First-principles data

compound; space group; case; theory; remark; result
ZnGaInO4; #10; defect pair of substitutional Al on the Ga site and a vacant Zn site (Al_Ga–Vac_Zn), net charge -2, row-wise ordering of Ga and Zn atoms; DFT-r2SCAN; -; mean Bader charge per atom for 2 Ga atoms lying 4.2 Å from the defect center 1.92 e
wurtzite GaN; -; defect pair of substitutional In on the Ga site and a vacant N site (In_Ga–Vac_N), charge state +1; DFT-r2SCAN; the vacancy's electrons may be shared out unevenly; "mean Bader charge per atom for 2 Ga atoms lying 2.4 Å from the defect center 1.33 e; QTAIM charge of a single Ga atom 2.5 Å away from the defect centre 1.38 e; mean Bader charge per atom for 3 N atoms lying 2.6 Å from the defect center -1.59 e; QTAIM charge of a single N atom 3.1 Å away from the defect centre -1.60 e; QTAIM charge of a single Ga atom 3.1 Å away from the defect centre 1.62 e; mean Bader charge per atom for 3 N atoms lying 3.3 Å from the defect center -1.59 e"
β-Ga2O3; -; defect pair of substitutional C on the O site and an interstitial H atom (C_O–H_i), charge +3, on the O site with 3 Ga at 1.84 to 1.94 Å, atom: Ga with 3 O at 1.83 to 1.89 Å and 1 C at 2.00 Å, 2.0 Å from the defect; DFT-r2SCAN; -; "ground-state Bader charge of Ga 1.72 e; defect-induced change in the Bader charge on gallium -0.19 e"
zincblende GaAs; -; defect pair of substitutional Si on the As site and a vacant As site (Si_As–Vac_As), charge state +2; DFT-r2SCAN; -; "QTAIM charge of a single Ga atom 4.8 Å away from the defect centre 0.61 e; mean Bader charge per atom for 4 As atoms lying 5.3 Å from the defect center -0.66 e; mean Bader charge per atom for 2 As atoms lying 5.4 Å from the defect center -0.66 e; QTAIM charge of a single As atom 6.0 Å away from the defect centre -0.65 e; QTAIM charge of a single As atom 6.1 Å away from the defect centre -0.66 e"